| Crystal | System | Functional | Remark | Diagonal component of the surface stress tensor along the 3.77 Å cell edge (tension positive) [N/m] | Surface stress f⊥ (perpendicular to the 3.77 Å cell edge, positive for tension) [N/m] | Magnitude of the surface shear stress along the 3.77 Å cell edge [N/m] |
|---|---|---|---|---|---|---|
| free-standing (100)-oriented anatase TiO2 film (I41/amd, 4 cation layers thick) | before adsorption | r2SCAN+rVV10 | not checked against measurements | 1.66 | 0.15 | 0.00 |